{"formula": "a-SiO2 slab with 4.1 surface OH per nm²", "case": "reaction O-H* + Ge2H6 → O-GeH3* + GeH4, 1.45 nm² cell", "xc": "r²SCAN+rVV10", "remark": "this method missed its lab check on barriers; one patch of a glass that a learned potential made; the slab has a lower form", "transition-state energy relative to the adsorbed state [eV]": 2.10, "saddle-point energy relative to the isolated reactants [eV]": 1.57}